Computed values

We ran derived from Eliashberg theory (on r2SCAN's linear response, with PBEsol's spin-orbit correction) on Sc3SbTe2 in Immm, No. 71 and found that its clean-limit depairing current density is 1.13 MA/cm².
When Hf2B3 in Cmcm is calculated with derived from Eliashberg theory (on r2SCAN's linear response, with PBEsol's spin-orbit correction), the clean-limit depairing current density is 0.00 MA/cm².
When ε-Hf3N2 is calculated with derived from Eliashberg theory (on r2SCAN's linear response, with PBEsol's spin-orbit correction), the clean-limit depairing current density is 0.00 MA/cm².
We ran derived from Eliashberg theory (on r2SCAN's linear response, with PBEsol's spin-orbit correction) on La4Ga2Sn5 in P2/m and found that its clean-limit depairing current density is 0.00 MA/cm².
When LaPd4Sn12 in Im-3 is calculated with derived from Eliashberg theory (on r2SCAN's linear response, with PBEsol's spin-orbit correction), the clean-limit depairing current density is 8.62 MA/cm².
When CaTi3Bi4 in Fmmm, No. 69 is calculated with derived from Eliashberg theory (on r2SCAN's linear response, with PBEsol's spin-orbit correction), the clean-limit depairing current density is 0.00 MA/cm².
We ran derived from Eliashberg theory (on r2SCAN's linear response, with PBEsol's spin-orbit correction) on BaLa2Te3 in P-3m1, No. 164 and found that its clean-limit depairing current density is 0.00 MA/cm².
When Ca5Al5Sn in P-6m2, No. 187 is calculated with derived from Eliashberg theory (on r2SCAN's linear response, with PBEsol's spin-orbit correction), the clean-limit depairing current density is 0.00 MA/cm².
When HfZrN2 in R-3m, No. 166 is calculated with derived from Eliashberg theory (on r2SCAN's linear response, with PBEsol's spin-orbit correction), the clean-limit depairing current density is 162.7 MA/cm².
When LuNbC2 in R-3m, No. 166 is calculated with derived from Eliashberg theory (on r2SCAN's linear response, with PBEsol's spin-orbit correction), the clean-limit depairing current density is 0.00 MA/cm².
When HfZr2N in Immm (spin-orbit: if heavy) is calculated with derived from Eliashberg theory (on r2SCAN's linear response, with PBEsol's spin-orbit correction), the clean-limit depairing current density is 0.58 MA/cm².
When Sc3TaOs4 in Im-3m (spin-orbit: if heavy) is calculated with derived from Eliashberg theory (on r2SCAN's linear response, with PBEsol's spin-orbit correction), the clean-limit depairing current density is 0.00 MA/cm².
When HfZrTc2 in Fm-3m is calculated with derived from Eliashberg theory (on r2SCAN's linear response, with PBEsol's spin-orbit correction), the clean-limit depairing current density is 4.25 MA/cm².
When TaBe2 in Fd-3m, No. 227 is calculated with derived from Eliashberg theory (on r2SCAN's linear response, with PBEsol's spin-orbit correction), the clean-limit depairing current density is 0.00 MA/cm².
We ran derived from Eliashberg theory (on r2SCAN's linear response, with PBEsol's spin-orbit correction) on HfZrB4 in Pmmm, No. 47 and found that its clean-limit depairing current density is 0.00 MA/cm².
When Hf8N5 in P-4m2, No. 115 is calculated with derived from Eliashberg theory (on r2SCAN's linear response, with PBEsol's spin-orbit correction), the clean-limit depairing current density is 13.4 MA/cm².